Calculated properties

formula	symmetry	system	theory	magnetic moment [μB per atom]	measured
SrCaNi3	P3m1	(11-20) surface, 6.0 Å film	r²SCAN	0.33	-
EuZnSbF	P4/nmm, tetragonal	-	HSE06	1.75	-
Fe$_{2}$ZnAl	I-4m2, tetragonal	-	PBEsol+SOC	1.10	-
rhombohedral CrCl$_{3}$	R-3, rhombohedral	2D sheet, 2-layer slab	mBEEF	0.75	-
Fe2NiTe2	Ibam	-	r²SCAN+rVV10	1.42	-
Zr$_{3}$VS$_{8}$	R-3m, rhombohedral	2D sheet, 1L	LDA	0.08	-
Fe$_{2}$Co$_{3}$Ni$_{3}$B$_{4}$	Amm2, orthorhombic	-	r²SCAN	0.79	-
dhcp FeH	P63/mmc	-	r²SCAN	1.28	FeH (ε' (double hcp), P63/mmc): saturation moment per atom = 1.1 μB (0 K, approximate, x about 1)